Computed values

formula  space group  method  result
SrCo3Si7  R-3c, rhombohedral  r²SCAN  ρλ product along the least favorable axis 51.7 ×10⁻¹⁶ Ω m²
LaSc2Au4Zn  R-3m, rhombohedral  r²SCAN  ρλ product along the least favorable axis 19.7 ×10⁻¹⁶ Ω m²
La2Ag5Ga3  Ibam, orthorhombic  r²SCAN  ρλ product along the least favorable axis 21.8 ×10⁻¹⁶ Ω m²
Mg5Pd2Pt  Pbam  r²SCAN  ρλ product along the least favorable axis 15.8 ×10⁻¹⁶ Ω m²
EuHfGe2O7  C2, monoclinic  r²SCAN  ρλ product along the least favorable axis 378 ×10⁻¹⁶ Ω m²; current spin polarisation P -3 %
Ca2Ag2In  P4/mbm, tetragonal  r²SCAN  ρλ product along the least favorable axis 17.6 ×10⁻¹⁶ Ω m²
MgZrZn10  Pmmm, orthorhombic  r²SCAN  ρλ product along the least favorable axis 27.1 ×10⁻¹⁶ Ω m²
ThIrGa  P-62m  r²SCAN  ρλ product along the least favorable axis 23.0 ×10⁻¹⁶ Ω m²
La2IrAgIn  P21/m, monoclinic  r²SCAN  ρλ product along the least favorable axis 37.1 ×10⁻¹⁶ Ω m²
La6Au2Al  Immm, orthorhombic  r²SCAN  ρλ product along the least favorable axis 32.6 ×10⁻¹⁶ Ω m²
LiPb2PdO6  P21/c  r²SCAN  ρλ product along the least favorable axis 45.0 ×10⁻¹⁶ Ω m²
Rb3Ag2CdCl9  P-3m1, trigonal  r2SCAN+rVV10  ρλ product along the least favorable axis 87.7 ×10⁻¹⁶ Ω m²
ZrZnIn  Amm2, orthorhombic  r²SCAN  ρλ product along the least favorable axis 27.5 ×10⁻¹⁶ Ω m²
RhPtGe2  Pmn21, orthorhombic  r²SCAN  ρλ product along the least favorable axis 53.7 ×10⁻¹⁶ Ω m²
Y6Ru2Cu  Immm  r²SCAN  ρλ product along the least favorable axis 48.7 ×10⁻¹⁶ Ω m²
Hf2MnRh  P4/mmm, tetragonal  r²SCAN  ρλ product along the least favorable axis 22.2 ×10⁻¹⁶ Ω m²